DFT results

transition-state theory on rev-vdW-DF2//r²SCAN+rVV10 predicts that the reaction SiHCl* → SiH* + Cl* (decomposition of an adsorbed fragment; the group's Cl moves to a surface Si atom that is two bonds from its site) bridging the two atoms of one dimer (Si and Si) on otherwise clean Si(001)-2×1 (2.36 nm² cell) (remark: r2SCAN+rVV10 missed its lab check on barriers) has a log₁₀ of the first-order rate constant for barrier crossing at 400 °C, in s⁻¹ of 7.8, a log₁₀ of the first-order rate constant for barrier crossing at 600 °C, in s⁻¹ of 8.8, a log₁₀ of the first-order rate constant for barrier crossing at 800 °C, in s⁻¹ of 9.5 and a log₁₀ of the first-order rate constant for barrier crossing at 1000 °C, in s⁻¹ of 9.9.
transition-state theory on HSE06-D3(BJ)//r²SCAN+rVV10 gives the etch step (*O)2Si(OH)2 + HF(g) + H2O(g) → (*O)SiF(OH)2 + *OH + H2O(g) (HF breaking the Si-O back bond, with H2O as the proton's relay) on silanol-terminated alpha-quartz SiO2 (0001) surface, 9.7 OH nm⁻², all geminal (surface unit cell of 1.44 nm²) (remark: r2SCAN+rVV10 missed its lab check on barriers; the products lie above the transition state) a log10 k (k in s⁻¹) at 25 °C, starting from the adsorbed state of -15.9, a log10 k (k in s⁻¹) at 250 °C, starting from the adsorbed state of -4.3 and a log10 k (k in s⁻¹) at 600 °C, starting from the adsorbed state of 1.8.